freestanding Hf0.5Zr0.5O2 membrane with (111) faces and 5 cation layers, derived from the polar oIII polymorph (Pca2_1), polarization along c, alternating Hf/Zr cation planes, biaxially strained by +3%, bare surfaces; r²SCAN+rVV10 (remark: not checked against measurements; the k-mesh can miss a band edge); ionization energy at the positive polar face 6.41 eV; ionization energy of the negative polar surface 6.94 eV; electron affinity χ of the positively poled surface 2.67 eV; EA of the negatively polarized surface 3.20 eV; calculated VBM–CBM gap (counting any surface states) 3.75 eV
freestanding HfO2 membrane with (101) faces and 8 cation layers, derived from the polar oIII polymorph (Pca2_1), polar c axis, 1×2 supercell, 3 F⁻ adsorbed on the positive surface and as many O replaced by F on the negative surface per 73 Å² cell; r²SCAN+rVV10 (remark: not checked against measurements; the k-mesh can miss a band edge); ionization energy at the positive polar face 7.87 eV; ionization energy of the negative polar surface 6.63 eV; electron affinity χ of the positively poled surface 4.24 eV; EA of the negatively polarized surface 3.00 eV; calculated VBM–CBM gap (counting any surface states) 3.63 eV
slab model of the orthorhombic Pbcn ZrO2 (010) surface (free-standing, 4 cation layers), Miller indices referred to a 5.0 × 5.6 × 5.2 Å cell, clean surface; one-shot HSE06 on r²SCAN+rVV10 orbitals and geometries (remark: this method missed its lab check; the Pbcn crystal isn't quite a minimum; it may have no barrier to the lower form; only metastable; the k-mesh can miss a band edge); bulk-referenced ionization potential (average of the two surfaces) 5.94 eV